Computed values

1. monoclinic TaAlSeCl₄ (C2): LDA formation energy from the elements -1.07 eV/atom